Ca2HfO4 in Pbam, (100) surface, 5.7 Å film | vdW-DF-C09 | ionization potential 4.92 eV
TaNbWMo(110) slab in P4mm, 9.0 Å thick | PBEsol | density of states within about 0.2 eV of the Fermi level 0.886 states/eV per atom
Bi4Ta2O11 in P-1, Ge substitutional on Ta (site 2 of 2), 1/4 substitution | LDA (remark: doubtful) | net spin moment of the cell 0.001 μB | largest spin moment on one atom 0.000 μB
Lu2MnSe4 in Fd-3m | PBEsol | lattice constant a 11.26 Å [experiment: a = 11.4 Å (spinel)]